{"formula": "TiAl7", "sg": "Fm-3m", "case": "+2% biaxial strain in the (001) plane", "xc": "WC", "computed E_gap [eV]": 0.00}
{"formula": "MnSnNi6 intermetallic", "sg": "No. 123", "xc": "rSCAN", "computed E_gap [eV]": 0.00}
{"formula": "PrTeCl", "sg": "No. 129", "xc": "PBEsol+D3(BJ)", "computed E_gap [eV]": 0.00}
{"formula": "K2LiAg3V2O8", "sg": "No. 81", "case": "(001) in-plane biaxial strain of -2%", "xc": "evGW0@PBEsol", "computed E_gap [eV]": 3.43}
{"formula": "FeCo2Ni intermetallic", "sg": "No. 119", "xc": "hybrid DFT (HSE06)", "computed E_gap [eV]": 0.00}
{"formula": "B-type scandium sesquioxide", "case": "at a pressure of 3 GPa", "xc": "r2SCAN+D3(BJ)", "computed E_gap [eV]": 4.09, "expt.": "Sc2O3 (Ia-3) at ambient pressure: band gap = 5.7 eV"}
{"formula": "chromium indium fluoride (CrInF6)", "sg": "No. 148", "xc": "QSGW", "computed E_gap [eV]": 9.31}
{"formula": "Cd2Y3 intermetallic", "sg": "No. 123", "case": "at a pressure of 6 GPa", "xc": "hybrid DFT (HSE06)", "computed E_gap [eV]": 0.00}
{"formula": "C2H6O2S", "sg": "Cmcm", "xc": "HSE06+D3", "computed E_gap [eV]": 8.07}
{"formula": "Ta2Al3 intermetallic", "sg": "No. 63", "case": "at a pressure of 15 GPa", "xc": "DFT (r2SCAN)", "computed E_gap [eV]": 0.00}
{"formula": "AgAlS2 (silver thioaluminate)", "sg": "No. 33", "case": "uniaxial strain ε = +3% along [001]", "xc": "hybrid DFT (HSE06)", "computed E_gap [eV]": 3.17, "expt.": "unstrained AgAlS2 (chalcopyrite, I-42d): band gap = 3.13 eV"}
{"formula": "iron silicide (FeSi5)", "sg": "No. 140", "case": "(001) in-plane biaxial strain of -3%, no out-of-plane cell relaxation", "xc": "hybrid DFT (HSE06)", "computed E_gap [eV]": 0.00}